DFT results

Q: What does HSE06 on r²SCAN geometries give for an O atom (bonded to 2 In and 1 Ga at 1.87 to 2.10 Å) in a-InGaZnO4 cooled at a rate of 270 × 10¹² K/s (quenched sample no. 3, free of defects) (remark: such values missed their lab check; a learned potential made the glass)?
A: The quadrupole coupling C_Q of ¹⁷O is 6.28 MHz.